First-principles data

Calculations on cinnabar-type mercury monoxide (uniaxial ε_[0001] = +2.4%, ε$_⊥$ = 0) with B3PW91 yield a calculated smallest direct gap of 3.183 eV.
With HSE06, we obtain for In2GaAlP4 (P3m1) a calculated smallest direct gap of 1.548 eV.
Calculations on CdHg3Zn2Te6 (P3m1) with r2SCAN (remark: without LO-TO splitting) yield a highest zone-center phonon frequency of 186 cm-1.
Calculations on TiZr$_2$Si$_2$ (P4/mbm) (using the TiTa$_2$Si$_2$ cell parameters) with r2SCAN yield a resistivity from phonons at 300 K (in the basal plane) of 35.73 μΩ cm, a resistivity from phonons at 300 K (along c) of 29.13 μΩ cm, an electron-phonon coupling constant λ of 0.419 and an electrons' mean free path at 300 K of 3.864 nm.
Calculations on ordered Al$_{1.5}$Ga$_{0.5}$S$_2$Se (Cm) (using the Al$_3$InS$_4$Se$_2$ cell parameters) with RS-DDH yield a calculated band gap of 3.7 eV.
With vdW-DF-cx, we obtain for cubic Na3Sb (Fm-3m) (+1% uniaxial strain along [001]) an energy relative to the unstrained cell of 0.104 meV/atom and a uniaxial stress, positive in tension of 0.108 GPa.
Calculations on IrSb (P63/mmc) (+3.6% uniaxial strain along [1-100], other dimensions held) with MACE-MPA-0 (machine-learned potential) (remark: without LO-TO splitting) yield a highest zone-center phonon frequency of 153 cm-1.
With EAM (force field), we obtain for Co$_2$PtNi (I4/mmm) a volume of 12 Å³/atom.
With TASK, we obtain for TlRbBi$_2$S$_4$ (C2) a mean electron effective mass of 0.52 m_e.
Calculations on Pb3SnTe4 (C2/m) with HISS yield a volume of 34 Å³/atom.
With r2SCAN, we obtain for Ge$_2$SnTe$_3$S (Cm) a transverse speed of sound in a polycrystal of 1.437 km/s and an elastic Debye temperature of 155.2 K.
Calculations on Sc$_4$GeSe$_2$S (P2/m) with LDA yield a volume of 19 Å³/atom.
With HSE06+D3, we obtain for Cu$_2$GeCl$_6$ (R-3) (using the Cu$_2$SnCl$_6$ cell parameters) a lowest optical phonon at the zone centre (negative if imaginary) of 59.20 cm⁻¹.
Calculations on TaNbV3 (Cm) (at 3 GPa) with HSE12s yield a density of states within about 0.2 eV of the Fermi level of 0.981 states/eV per atom.
Calculations on Pt6Al2B (Fm-3m) with PET-MAD-S 1.6 (machine-learned potential) (remark: without LO-TO splitting) yield a highest zone-center phonon frequency of 687 cm-1.
With HSE06, we obtain for RuPd2NiGe2 (P-4m2) a bulk modulus of 176 GPa.